Computed values

Crystal; Space group; Theory; Logarithmic mean energy of the phonons that couple in r2SCAN [meV]; London penetration depth without defects in r2SCAN [nm]; Coherence length without defects in r2SCAN [nm]; Product of λ and the phonons' mean square energy in r2SCAN [meV²]
AgCdAl8; R3m; r²SCAN; 21.2; 29; 3508; 295